Simulation summary

compound & symmetry & system & method & charge-state transition level (0/-) referenced to the VBM [eV] & charge-state transition level (0/-) under the CBM [eV] \\
\hline
MgCuAs & P4/nmm & Cu on Mg's site & r²SCAN with HSE06 band edges & 0.01 & 0.22 \\